{"formula": "gas-phase reaction NbCl5 + SiH4 → NbHCl4 + SiH3Cl", "xc": "PBE0-D3(BJ)", "size of the imaginary frequency along the reaction coordinate at the transition state [1/cm]": 228, "Si···H separation in the TS structure for the bond undergoing scission [Å]": 1.687, "Nb···Cl separation in the TS structure for the bond undergoing scission [Å]": 2.571, "internuclear distance of the partially formed Nb-H bond in the activated complex [Å]": 1.829, "internuclear distance of the partially formed Cl-Si bond in the activated complex [Å]": 2.355}
{"formula": "MoSi2", "case": "step along [1-11] on the (110) surface, C11b structure, unreconstructed, one layer high, from the vicinal (3 2 -1) surface with terraces 9.8 Å wide, second lowest-energy edge termination in PBEsol at midway chemical potentials, whose least coordinated atom is Si with 5 neighbours, with 1 more Si atom per period than the crystal and its terraces would have, mean over the Mo atoms with 8 neighbours within 3.13 Å", "xc": "PBEsol", "displacement u⊥ from the bulk lattice site (normal to the vicinal plane, positive outwards) [Å]": -0.11, "average relative bond-length change Δd/d_bulk [%]": -1.2, "occupied d-band center relative to the Fermi level [eV]": -2.35}
{"formula": "reaction Ru(EtCp)(dmpd)* → Ru(EtCp)* + dmpd* on Ru(0001) precovered with 1.3 (EtCp) per nm²", "case": "1.59 nm² cell, dmpd: 2,4-dimethylpentadienyl", "xc": "rev-vdW-DF2", "remark": "this method missed its lab check on clean surfaces' barriers; only an estimate, as no saddle converged; the clean surface's value is doubtful; it binds differently on the clean surface", "transition-state destabilization relative to the clean surface, both energies referenced to the gas (positive = less stable) [eV]": 1.79}
{"formula": "dissociative electron capture by gaseous GaBrI to give GaI + Br⁻", "xc": "PBE0-D3(BJ)//ωB97X-D3(BJ)", "remark": "not checked against measurements", "thermochemical threshold at 0 K [eV]": -1.49}
{"formula": "hexagonal GaN", "case": "Rh-for-Ga substitution, q = +2, defect density 1×10²⁰ cm⁻³, without phonon-carrier scattering, orientational average", "xc": "PBEsol (partly with r2SCAN force constants) + T-matrix and Boltzmann transport", "remark": "the same calculation in r2SCAN missed its lab check on dopants that give free carriers; from a small supercell, whose images affect the defect strongly", "κ_lat at 300 K with the defects modeled as pure mass disorder [W/(m K)]": 179}
{"formula": "isolated system of one neutral helium atom and one neutral chlorine atom", "case": "lowest-energy state found, with respect to the isolated atoms", "xc": "scalar-relativistic LDA", "remark": "not checked against measurements", "pair interaction energy at an interatomic distance of 0.25 Å [eV]": 577.2, "pair interaction energy at an interatomic distance of 0.3 Å [eV]": 409.4, "pair interaction energy at an interatomic distance of 0.35 Å [eV]": 296.8, "pair interaction energy at an interatomic distance of 0.4 Å [eV]": 217.2, "pair interaction energy at an interatomic distance of 0.45 Å [eV]": 159.9, "pair interaction energy at an interatomic distance of 0.5 Å [eV]": 118.5}
{"formula": "stack of α-In2Se3 (fourfold side down), α-In2Se3 (fourfold side up) and α-In2Se3 (fourfold side down) (bottom to top) in AbBcA CbAaC BcCaB stacking", "case": "stacking sequence read from the bottom up, capital letters denote anions", "xc": "HSE06 on r2SCAN+rVV10 geometries", "remark": "not checked against measurements", "valence band edge position EV relative to E_vac above the slab (at 0.30 of the path from Γ to M) [eV]": -6.912, "fraction of the VBM state localized on layer 1 from the bottom [%]": 46, "fraction of the VBM state localized on layer 2 from the bottom [%]": 54, "fraction of the VBM state localized on layer 3 from the bottom [%]": 0.00, "CBM at Γ vs. vacuum (top surface) [eV]": -5.711, "layer-projected weight of the conduction band minimum (CBM) on layer 1 from the bottom [%]": 14}
{"formula": "clean tungsten (110) surface", "case": "reaction N2H4 → NHNH2* + H* (dissociative adsorption), lateral cell area of 1.13 nm²", "xc": "RPBE//r2SCAN+rVV10", "remark": "r2SCAN+rVV10 missed its lab check on barriers", "surface reaction barrier from the adsorbed reactant, E_act [eV]": 0.71, "ETS − E(separated reactants) [eV]": -0.31, "reverse reaction barrier [eV]": 1.89}
{"formula": "H at the asymmetric grain boundary (Σ75, 52.2°, (3 -4 0)/(2 -11 10)) in face-centered cubic Cu", "case": "lowest configuration found in the search, areal density 4.17 solute atoms/nm²", "xc": "PBEsol + Landauer transport", "remark": "the same calculation in r2SCAN missed its lab check on pure metals' clean boundaries; the solute changed the boundary's structure; may depend on the cell's size; may not be converged", "solute-induced increase in specific grain boundary resistance [fΩ m²]": 0.059, "AR [fΩ m²]": 0.254, "⟨R⟩, average electron reflection probability [%]": 22.9, "areal Landauer conductance [×10¹⁵ S/m²]": 0.9015}
{"formula": "Hf0.5Zr0.5O2 in the polar orthorhombic Pca2_1 structure with Gd replacing 12.5% and Si replacing 6.25% of the cations, charge-balanced by vacancies on 3.12% of the O sites", "case": "zero pressure, single Hf13Zr13Gd4Si2O62 SQS realization, lowest switching path found with all atoms free to move independently, 32 f.u.", "xc": "PBEsol", "remark": "not checked against measurements; a more distorted form of the stress-free polar phase is lower", "polarization switching barrier [meV per formula unit]": 79.3}
{"formula": "wurtzite CoO(0001) with 5.7 bridging OH per nm² (a model of cobalt's native oxide)", "case": "reaction [C5H7O2]* + MoCl5 → Cl* + [C5H7O2]MoCl4* at a full inhibitor layer of acetylacetone (enol) (bound by Hacac + OH* → C5H7O2* + H2O; 2.8 per nm²), 1.40 nm² cell, gas at 10 Pa", "xc": "transition-state theory on r2SCAN+rVV10", "remark": "not checked against measurements; from a constrained structure, not a true saddle; its electronic state is in doubt; with estimated vibrations", "log10 of the forward prefactor in s⁻¹ at 400 °C, with the adsorbed state as the initial state": 13.5, "log10 of the first-order rate constant for reaction of the adsorbed species, in s⁻¹, at 400 °C": -4.6}
{"formula": "Mg", "sg": "P63/mmc, #194", "case": "CTB on (10-11)", "xc": "PBEsol on r2SCAN geometries", "remark": "not checked against measurements", "planar fault energy [mJ/m²]": 88.0}
{"formula": "Ce-doped polar orthorhombic Hf0.5Zr0.5O2 (Pca2₁) with Ce on 6.25% of cation sites", "case": "Hf15Zr15Ce2O64 SQS supercell, one configuration, matched to the polar phase's (111) plane at +3% biaxial strain, own lowest-energy orientation", "xc": "r2SCAN", "remark": "not checked against measurements", "short lattice constant of the pseudocubic cell [Å]": 5.150, "median of the three pseudocubic lattice parameters [Å]": 5.154, "longest pseudocubic lattice parameter [Å]": 5.359}
{"formula": "α-cristobalite SiO2(101) with 4.9 single silanols per nm²", "case": "Hf atom (in C12H15HfS; bonded to 10 C and S, and to O of the surface) of the adsorbed product of the step O-Hf(MeCp)2(OMe)* + H2S → O-Hf(MeCp)2(SH)* + MeOH (earlier: Hf(MeCp)2Me(OMe) binds at O-H and loses Me as CH4), coverage 0.61 per nm²", "xc": "HSE06 ΔSCF on r2SCAN+rVV10 geometries", "remark": "not checked against measurements; the product may have lower forms; less sure for a transition metal in a compound", "core-level Hf 4f7/2 binding-energy shift (relative to Hf bonded to O and 11 C in gaseous Hf(MeCp)2Me(OMe)) [eV]": 0.91}
{"formula": "4H-SiC", "case": "Ti interstitial, 4H polytype, charge +2, spin 1, about C3v symmetry, nucleus: Ti with 6 C at 2.09 to 2.34 Å and 6 Si at 2.22 to 2.53 Å, part of the defect and with the most spin", "xc": "HSE06", "remark": "transition-metal guests' couplings missed their lab check; much of the isotropic part may be the PAW potential's error; the orbital term is left out, and may be large", "smallest-magnitude principal value of the ⁴⁷Ti hyperfine tensor [MHz]": 17.4, "principal titanium-47 hyperfine parameter of intermediate magnitude [MHz]": 17.4, "principal titanium-47 hyperfine parameter of greatest magnitude [MHz]": 28.0, "core spin-polarisation contribution to the ⁴⁷Ti Fermi contact term [MHz]": 33.5}
{"formula": "bare α-Al2O3(0001)", "case": "ordered monolayer of the phosphonic acid C11H25O3P (R-PO(OH)2 → RPO3H* + H*, R = undecyl, H* on a surface anion), 3.41 molecules per nm², 2 per cell", "xc": "optB88-vdW on rev-vdW-DF2 geometries", "remark": "not checked against measurements; protons moved, so the layer isn't quite the equation's product; includes a rearrangement of the surface", "average reaction energy per adsorbate (uncoated surface and gas as reference, negative = favourable) [eV]": -4.87}
{"formula": "attack of F⁻ in water that cleaves the Si–N bond at the SiF-NH corner of a Si4(NH)6 cage (a model of silicon nitride with the other corners H-capped)", "case": "associative pathway, 3 additional explicit waters, etchant concentration 1 mol/L", "xc": "ωB97M-V/SMD//B3LYP-D4", "remark": "this method missed its lab check", "free energy of the pre-reaction complex with respect to the isolated reactants at 25 °C [kJ/mol]": 27.5, "G_rel of the 1st TS (forming Si–F bond, 25 °C, zero at separated reactants) [kJ/mol]": 59.1, "relative Gibbs energy of intermediate 1 (adduct, 25 °C, separated reactants = 0) [kJ/mol]": 25.6, "Gibbs energy ΔG of transition state 2 (transfer of hydrogen) relative to the infinitely separated reactants at 25 °C [kJ/mol]": 45.4, "ΔG of the second intermediate vs. separated reactants (adduct, 25 °C) [kJ/mol]": 39.2, "relative free energy of the product complex (PC) at 25 °C, with the sum of the isolated reactants set to zero [kJ/mol]": -64.9}
{"formula": "Sc", "sg": "P63/mmc", "case": "I3 (T2) stacking fault on (0001)", "xc": "LDA on r2SCAN geometries", "remark": "not checked against measurements", "planar fault energy [mJ/m²]": 135}
{"formula": "an adlayer of atomic N on Al-terminated D023-ZrAl3(110)", "case": "1.47 nm² cell", "xc": "optB88-vdW//rev-vdW-DF2", "remark": "not checked against measurements", "E_f per adsorbate at 0.7 nm⁻² (average, referenced to N2(g)) [eV]": -1.51, "E_f per adsorbate at 2.0 nm⁻² (average, referenced to N2(g)) [eV]": -1.45}
{"formula": "gaseous CrI3", "case": "name: chromium triiodide", "xc": "ωB97X-D3(BJ)", "ω_harm (mode 2 of 6, numbered by increasing wavenumber) [1/cm]": 46, "ω_harm (mode 3 of 6, numbered by increasing wavenumber) [1/cm]": 46, "ω_harm (mode 4 of 6, numbered by increasing wavenumber) [1/cm]": 165, "ω_harm (mode 5 of 6, numbered by increasing wavenumber) [1/cm]": 352, "ω_harm (mode 6 of 6, numbered by increasing wavenumber) [1/cm]": 352}
{"formula": "CH2CHCC* → CHCHCC* + H* on Al/Co-terminated CoAl(110)", "xc": "r2SCAN+rVV10//rev-vdW-DF2", "remark": "the same calculation in rev-vdW-DF2 missed its lab check; the slab's lower magnetic state isn't used", "activation energy (Ea) relative to the adsorbed reactant state [eV]": 0.18}
{"formula": "Sr3Hf2O7", "sg": "Cmc21, #36", "xc": "LDA", "remark": "not checked against measurements", "static dielectric constant κ (at 0 K)": 23.2}
{"formula": "an isolated pair of neutral Kr and Cs atoms", "case": "lowest electronic state found, relative to the separate atoms", "xc": "scalar-relativistic ωB97M-V", "remark": "not checked against measurements", "pair interaction energy at an interatomic distance of 3.5 Å [eV]": 0.083, "pair interaction energy at an interatomic distance of 3.75 Å [eV]": 0.038}
{"formula": "gas-phase reaction La(mmp)3 → La(mmp)2 + mmp", "case": "mmp: 1-methoxy-2-methyl-2-propoxo", "xc": "PBE0-D3(BJ)", "shortest La–O bond distance to the departing ligand in the reactant [Å]": 2.227, "longest La-O bond length to the leaving ligand in the reactant [Å]": 2.716, "total Mayer-Wiberg bond order to the leaving ligand": 0.99, "net Bader charge on the leaving group in the reactant [e]": -0.74, "vertical bond dissociation energy, electronic energy only [kJ/mol]": 535}